Computed values

Q: What does DFT (PBEsol) give for Na₂Zn₂O₃ (sodium zinc oxide) (P4₃2₁2) (biaxial ε∥ = +2%, (100) plane)?
A: The theoretical direct band gap is 1.163 eV.